First-principles data

r2SCAN run on CuV5O12 in C2 finished: bulk modulus K = 73 GPa
r2SCAN run on Sr3MgSi2O8 (tristrontium magnesium disilicate) in C2/c finished: bulk modulus K = 110 GPa
r2SCAN+rVV10 run on Cs2NaSb in P63/mmc finished: bulk modulus K = 13 GPa
r2SCAN run on Ti2C in R-3m finished: bulk modulus K = 143 GPa